Simulation summary

Bi2Si2O7 [C2/m, monoclinic] (ε_biax = +0.5% in the (001) plane) was studied in PBEsol, where its me* equals 0.74 m_e.